At the rVV10 level, Tl3AlGa2Se4Te2 (Cm, No. 8) shows a mixing energy relative to Tl3Ga3Se4Te2 and Tl3Al3Se4Te2 in the Cm structure of 1.369 meV per atom.